DFT results

With DFT-HSE06, we obtain for a (100)-oriented film of Ba2MgF6 (thickness t ≈ 8 Å (ordered-cell indices), Br substitution at the outermost F sites) an electron affinity of 1.87 eV.
With sX-LDA, we obtain for an AgTlI2(101) slab (space group I4/mcm, tetragonal) (11.1 Å thick film) an electron affinity of 3.70 eV.